Calculated properties

VCo2Zn (P4/mmm, tetragonal)
functional: hybrid DFT (HSE06)
density of states within about 0.2 eV of the Fermi level: 0.546 states/eV per atom
mean Fermi velocity: 3.237 10⁵ m/s

La2LiZnSi2 (P-6m2, hexagonal)
functional: hybrid DFT (HSE06)
density of states within about 0.2 eV of the Fermi level: 0.434 states/eV per atom

V3Te2 (I4/mmm, tetragonal)
functional: rVV10
density of states within about 0.2 eV of the Fermi level: 0.803 states/eV per atom
shear modulus (Hill average): 25.91 GPa
Young's modulus (Hill average): 67.76 GPa
elastic constant C11: 155.3 GPa
elastic constant C12: 68.40 GPa
elastic constant C13: 19.30 GPa

D019 WCo3
functional: WC
density of states within about 0.2 eV of the Fermi level: 0.735 states/eV per atom
spin polarisation near the Fermi level: -4.36 %
largest spin moment on one atom: 0.353 μB

WCu2Ag (P4/mmm, tetragonal), cell parameters taken from WPd2Ag
functional: hybrid DFT (HSE06)
density of states within about 0.2 eV of the Fermi level: 0.358 states/eV per atom
mean Fermi velocity: 5.822 10⁵ m/s

V3C2 (R-3c, rhombohedral)
functional: DFT (LDA)
density of states within about 0.2 eV of the Fermi level: 0.674 states/eV per atom

Ta2Sn (I4/mmm, tetragonal)
functional: DFT-PBEsol
density of states within about 0.2 eV of the Fermi level: 0.453 states/eV per atom
mean Fermi velocity: 5.020 10⁵ m/s
shear modulus (Hill average): 90.45 GPa
Young's modulus (Hill average): 232.2 GPa
elastic constant C11: 262.9 GPa
elastic constant C12: 149.8 GPa

Hf2WAl3 (R-3m, rhombohedral), +3% axial strain in the [0001] direction
functional: HISS
density of states within about 0.2 eV of the Fermi level: 0.442 states/eV per atom
energy relative to the unstrained cell: 12.64 meV/atom
uniaxial stress, positive in tension: 7.601 GPa

LaPtN (P42/mmc)
functional: DFT-PBEsol
density of states within about 0.2 eV of the Fermi level: 0.505 states/eV per atom
shear modulus (Hill average): 41.34 GPa
Young's modulus (Hill average): 112.9 GPa
elastic constant C11: 255.8 GPa
elastic constant C12: 185.8 GPa
elastic constant C13: 78.62 GPa

TaNb2VN4 (P3m1)
functional: SCAN
density of states within about 0.2 eV of the Fermi level: 0.099 states/eV per atom

LaBr2 (R3m, rhombohedral)
functional: optB88-vdW
remark: doubtful: the average over energy may be far from the value at the Fermi level itself, and can even change the other way
density of states within about 0.2 eV of the Fermi level: 1.535 states/eV per atom

MoNb2TaC4 (Pmm2)
functional: DFT (r2SCAN)
density of states within about 0.2 eV of the Fermi level: 0.407 states/eV per atom

Ti2SnS5Se (P3m1)
functional: rVV10
density of states within about 0.2 eV of the Fermi level: 0.151 states/eV per atom
shear modulus (Hill average): 23.09 GPa
Young's modulus (Hill average): 57.99 GPa
elastic constant C11: 126.6 GPa
elastic constant C12: 31.28 GPa
elastic constant C13: 14.19 GPa

NiSnSb (F-43m, cubic)
functional: DFT (r2SCAN)
density of states within about 0.2 eV of the Fermi level: 0.569 states/eV per atom
mean Fermi velocity: 7.189 10⁵ m/s

Y2Ru2Ga (Immm)
functional: PBEsol+SOC
density of states within about 0.2 eV of the Fermi level: 0.798 states/eV per atom

VPt3 (Pm-3m, cubic), +1% axial strain in the [111] direction
functional: MN15-L
density of states within about 0.2 eV of the Fermi level: 1.018 states/eV per atom
spin polarisation near the Fermi level: 68.13 %
largest spin moment on one atom: 2.054 μB
measured: unstrained VPt3 (phase not stated): ordered moment 1 μB (for V, 1.7 K, atomically ordered)

Ti2N (R-3m, rhombohedral), P = 8 GPa
functional: PBEsol+SOC
density of states within about 0.2 eV of the Fermi level: 0.797 states/eV per atom
mean Fermi velocity: 3.037 10⁵ m/s

Fe2Pd3Cu (P4/mmm)
functional: DFT-PBEsol
density of states within about 0.2 eV of the Fermi level: 0.660 states/eV per atom
spin polarisation near the Fermi level: -51.14 %
shear modulus (Hill average): 74.80 GPa
Young's modulus (Hill average): 198.3 GPa
elastic constant C11: 303.6 GPa
elastic constant C12: 95.61 GPa

AgNiTe2 (R-3m, rhombohedral)
functional: TM
density of states within about 0.2 eV of the Fermi level: 0.615 states/eV per atom
mean Fermi velocity: 5.546 10⁵ m/s

Co2AgSi2 (P4/mbm, tetragonal), cell parameters taken from Co2CuSi2
functional: DFT (r2SCAN)
density of states within about 0.2 eV of the Fermi level: 0.271 states/eV per atom

MoAl7 (P2/m, monoclinic)
functional: DFT-PBEsol
density of states within about 0.2 eV of the Fermi level: 0.501 states/eV per atom
shear modulus (Hill average): 42.94 GPa
Young's modulus (Hill average): 113.8 GPa
Poisson's ratio (Hill average): 0.325
longitudinal speed of sound in a polycrystal: 6.623 km/s
transverse speed of sound in a polycrystal: 3.374 km/s

CaAg3Zn2 (Cmmm, orthorhombic)
functional: DFT (r2SCAN)
density of states within about 0.2 eV of the Fermi level: 0.419 states/eV per atom
Drude plasma energy (mean over directions): 7.070 eV
resistivity times mean free path, ρλ (mean over directions): 9.812 10⁻¹⁶ Ω m²

HfTaNbC3 (P3m1)
functional: vdW-DF
density of states within about 0.2 eV of the Fermi level: 0.286 states/eV per atom

Al4NAs3 (Amm2), +3% biaxial strain in the (010) plane, other dimensions held
functional: AM05
remark: doubtful: the average over energy may be far from the value at the Fermi level itself, and can even change the other way
density of states within about 0.2 eV of the Fermi level: 0.119 states/eV per atom

WAlO4 (Cmmm, orthorhombic), +2.4% equibiaxial strain in (010)
functional: DFT (r2SCAN)
density of states within about 0.2 eV of the Fermi level: 0.165 states/eV per atom
energy relative to the unstrained cell: 20.43 meV/atom
mean in-plane stress, positive in tension: 13.10 GPa

FeIr2Rh (I-4m2, tetragonal)
functional: LAK
density of states within about 0.2 eV of the Fermi level: 0.658 states/eV per atom
mean Fermi velocity: 4.029 10⁵ m/s
spin polarisation near the Fermi level: 1.66 %
largest spin moment on one atom: 3.346 μB

In3AuSb4 (I-42m, tetragonal)
functional: MS-PBEl
density of states within about 0.2 eV of the Fermi level: 0.513 states/eV per atom

NaScO2 (R-3m, rhombohedral), P = 12 GPa
functional: MGGAC
density of states within about 0.2 eV of the Fermi level: 0.709 states/eV per atom
mean Fermi velocity: 1.927 10⁵ m/s

Hf3RuCd2 (P4/mmm, tetragonal)
functional: DFT (r2SCAN)
density of states within about 0.2 eV of the Fermi level: 0.633 states/eV per atom

PtSe (R3m, rhombohedral), +2% equibiaxial strain in (0001)
functional: r2SCAN+SOC
density of states within about 0.2 eV of the Fermi level: 0.459 states/eV per atom
energy relative to the unstrained cell: 8.477 meV/atom
mean in-plane stress, positive in tension: 3.384 GPa

LaNi2Mg (R-3m, rhombohedral), cell parameters taken from LaNi2In
functional: hybrid DFT (HSE06)
density of states within about 0.2 eV of the Fermi level: 0.472 states/eV per atom
mean Fermi velocity: 4.895 10⁵ m/s

Ta3Mo2 (R-3m, rhombohedral)
functional: DFT (r2SCAN)
density of states within about 0.2 eV of the Fermi level: 0.728 states/eV per atom